At the r2SCAN meta-GGA level, rock-salt ScN shows a density of 4.30 g/cm³, an energy above competing phases of -280 meV/atom and a cohesive energy of 6.59 eV/atom. In experiments on ScN (Fm-3m), the density is 4.21 g/cm³ (B1) and the cohesive energy is 6.7 eV per atom (rock-salt).
According to Boltzmann equation in r²SCAN+rVV10, orthorhombic rubidium lithium mercury telluride (RbLiHgTe2) (space group Pnma, orthorhombic) (temperature: 300) has a mean width of the phonons, as a share of their frequency, at 300 K by the Boltzmann equation in r2SCAN of 5.94 %.
At the mBJ level, orthorhombic Mn3GeO8 (space group Cmmm, orthorhombic) shows a calculated excess of the least direct gap over the band gap in mBJ of 0.00 eV.
According to the Bethe-Salpeter equation for an X-ray absorption spectrum (on r²SCAN's bands), SiPF7 (space group Pmn21) has a cross-section at the first peak of the P K edge by the Bethe-Salpeter equation of 1.28 Mb.
At the r2SCAN meta-GGA level, orthorhombic Si6As (space group Pnma, orthorhombic) shows a calculated band gap of 0.00 eV.
According to Boltzmann equation in PET-MAD, on a structure that the potential relaxed and DFT didn't, tetragonal copper beryllium titanium selenide (Cu2BeTiSe4) (space group P-42m, tetragonal) (temperature: 300) has a share of the lattice thermal conductivity that is tunnelling between modes at 300 K by the Boltzmann equation in a learned potential of 1.01 %, a share of the heat-carrying phonons' scattering that is by four-phonon collisions at 300 K by the Boltzmann equation in a learned potential of 12.0 %, a free path beyond which half of the heat is carried at 300 K by the Boltzmann equation in a learned potential of 87.0 nm, a lattice thermal conductivity along a at 300 K by the Boltzmann equation in a learned potential of 5.25 W/(m K), a lattice thermal conductivity along b at 300 K by the Boltzmann equation in a learned potential of 5.25 W/(m K) and a lattice thermal conductivity along c at 300 K by the Boltzmann equation in a learned potential of 6.81 W/(m K).
At the r2SCAN meta-GGA level, rhombohedral thallium aluminum telluride (TlAl3Te5) (space group R32, rhombohedral) (temperature: 300) shows a lattice thermal conductivity along c at 300 K by the Boltzmann equation in r2SCAN of 0.69 W/(m K).
At the r2SCAN meta-GGA level, tetragonal magnesium mercury selenide (MgHgSe2) (space group I-42d, tetragonal) shows a volume of 27.8 Å³/atom.